When an O atom (bonded to C, and to Ir of the surface) of intact adsorbed HCOOH on bare Ir(111) (coverage 0.98 per nm²) is calculated with r²SCAN+rVV10, the O-C bond distance is 1.23 Å, the d(O–Ir_surf) is 2.16 Å and the vertical distance above the highest heavy atom of the adsorbate-free surface is 2.2 Å.
When an O atom (in CO; bonded to C) of reacted Mo(CO)6 (split into C5MoO5 (on W) and CO (on W)) on adsorbate-free W (110) facet (θ = 0.88 nm⁻²) is calculated with r²SCAN+rVV10 (remark: other products may be lower), the O-C bond distance is 1.18 Å and the vertical distance above the highest heavy atom of the adsorbate-free surface is 2.8 Å.
When an O atom (in a molecule with no bond to the surface; bonded to C and Si; accepting an H bond from O) of intact adsorbed (3-aminopropyl)triethoxysilane on amorphous SiO2 surface at a coverage of 4.1 OH per nm² (θ = 0.69 nm⁻²) is calculated with r²SCAN+rVV10 (remark: one small patch, and a learned potential made the glass; the surface is metastable, as it has a lower form), the O-C bond distance is 1.44 Å, the O-Si bond distance is 1.67 Å, the H-bond distance as acceptor, measured to the H on the donor O is 1.64 Å and the vertical distance above the highest heavy atom of the adsorbate-free surface is 1.4 Å.
When an O atom (in C2HF3O2; bonded to C, and to Si of the surface) of reacted CF3COOH (inserted into a surface Si-Si bond) on Si(100)-(2×1), with one OH and one H on each dimer, and every OH on the same side of the row (coverage 0.85 per nm²) is calculated with r²SCAN+rVV10 (remark: other products may be lower), the O-C bond distance is 1.40 Å, the d(O–Si_surf) is 1.67 Å and the vertical distance above the highest heavy atom of the adsorbate-free surface is -0.4 Å.
We ran r²SCAN+rVV10 on an O atom (bonded to C, and to Ru of the surface; one of 2 alike) of intact adsorbed RuCpEt(CO)2 on (2×2)-O_hcp/Ru(0001) at θ_O = 0.25 (θ = 0.99 nm⁻²) (remark: at best metastable, as a reacted form is lower) and found that its O-C bond distance is 1.24 Å, its d(O–Ru_surf) is 2.15 Å and its vertical distance above the highest heavy atom of the adsorbate-free surface is 0.9 Å.
When an O atom (bonded to C and Cu; one of 2 alike) of gaseous (hexafluoroacetylacetonato)(vinyltrimethylsilane)copper (Cu(hfac)(vtms)) (in the isolated-molecule limit) is calculated with r²SCAN+rVV10, the O-C bond distance is 1.26 Å and the O-Cu bond distance is 1.92 Å.
We ran HSE06 at r²SCAN's lattice on the oxygen–fluorine complex (O_i–F_i) in 4H-SiC (4H polytype, charge state +1, point group Cs) and found that its oxygen–carbon bond distance in the defect center is 1.384 Å and its fluorine–carbon bond distance in the defect center is 1.425 Å.
When an O atom (in C5MoO5; bonded to C; one of 5 alike) of reacted Mo(CO)6 (split into C5MoO5 (on Ge) and CO (on Ge)) on pristine p(2×2)-reconstructed Ge(100) with buckled dimers (θ = 0.78 nm⁻²) is calculated with r²SCAN+rVV10 (remark: other products may be lower), the O-C bond distance is 1.14 Å and the vertical distance above the highest heavy atom of the adsorbate-free surface is 2.9 Å.
When an O atom (bonded to C, and to Al of the surface) of intact adsorbed HCHO on amorphous Al2O3 surface at a coverage of 7.2 OH per nm² (θ = 0.90 nm⁻²) is calculated with r²SCAN+rVV10 (remark: one small patch, and a learned potential made the glass; the surface is metastable, as it has a lower form; at best metastable, as a reacted form is lower), the O-C bond distance is 1.22 Å, the d(O–Al_surf) is 2.02 Å and the vertical distance above the highest heavy atom of the adsorbate-free surface is -0.1 Å.
When an O atom (in C2H3O2; bonded to C, and to 2 Hf of the surface) of reacted acetic acid (split into C2H3O2 (on Hf) and H (on N)) on aminated monoclinic HfO2(001), with 3.8 bridging NH2 and 3.8 bridging OH per nm² (coverage 0.95 per nm²) is calculated with r²SCAN+rVV10 (remark: the surface is metastable, as it has a lower form; other products may be lower), the O-C bond distance is 1.33 Å, the minimum O–Hf bond distance to the substrate is 2.24 Å, the longest O–Hf bond length to the surface is 2.27 Å and the vertical distance above the highest heavy atom of the adsorbate-free surface is 0.0 Å.
We ran r²SCAN+rVV10 on an O atom (bonded to C, and to 2 Mo of the surface; one of 2 alike) of intact adsorbed tricarbonyl(1,3-cyclohexadiene)ruthenium on adsorbate-free Mo (110) facet (θ = 0.89 nm⁻²) and found that its O-C bond distance is 1.34 Å, its minimum O–Mo bond distance to the substrate is 2.16 Å, its longest O–Mo bond length to the surface is 2.27 Å and its vertical distance above the highest heavy atom of the adsorbate-free surface is 1.8 Å.
We ran r²SCAN+rVV10 on an O atom (in C2H3O2; bonded to C; accepting 2 H bonds from O) of reacted acetic acid (split into C2H3O2 (on Zr) and H (on O)) on (-111)-oriented monoclinic ZrO2 after surface hydroxylation (4.5 × 10¹⁴ OH/cm² in bridging sites) (θ = 0.75 nm⁻²) (remark: other products may be lower) and found that its O-C bond distance is 1.25 Å, its shortest accepted hydrogen-bond distance r(H···A) with O as donor is 1.66 Å and its vertical distance above the highest heavy atom of the adsorbate-free surface is 1.4 Å.
We ran r²SCAN+rVV10 on an O atom (in C2F3O2; bonded to C, and to Zn of the surface; one of 2 alike) of the adsorbed product of the step OH* + CF3COOH → O2CCF3* + H2O on (0001)-oriented wurtzite-phase ZnO, surface-hydroxylated to 5.6 bridging OH groups/nm² (θ = 0.92 nm⁻²) (remark: the slab has an unscreened polarization field; the product may have lower forms) and found that its O-C bond distance is 1.24 Å, its d(O–Zn_surf) is 2.14 Å and its vertical distance above the highest heavy atom of the adsorbate-free surface is 0.7 Å.
When an O atom (bonded to C, and to Al and Ru of the surface) of intact adsorbed HCOOH on clean RuAl(110) surface (θ = 1.00 nm⁻²) is calculated with r²SCAN+rVV10 (remark: at best metastable, as a reacted form is lower), the O-C bond distance is 1.35 Å, the d(O–Al_surf) is 1.93 Å, the d(O–Ru_surf) is 2.23 Å and the vertical distance above the highest heavy atom of the adsorbate-free surface is 1.6 Å.
When an O atom (bonded to C and Pt; one of 4 alike) of gaseous bis(acetylacetonato)platinum (Pt(acac)2) (in the isolated-molecule limit) is calculated with r²SCAN+rVV10, the O-C bond distance is 1.28 Å and the O-Pt bond distance is 1.98 Å.
When an O atom (bonded to C, and to Si and Ti of the surface) of intact adsorbed CF3COOH on pristine (001) facet of C54-type TiSi2 (θ = 0.64 nm⁻²) is calculated with r²SCAN+rVV10 (remark: the thin slab distorts; the surface is metastable, as it has a lower form), the O-C bond distance is 1.40 Å, the d(O–Si_surf) is 1.84 Å, the d(O–Ti_surf) is 2.32 Å and the vertical distance above the highest heavy atom of the adsorbate-free surface is 1.5 Å.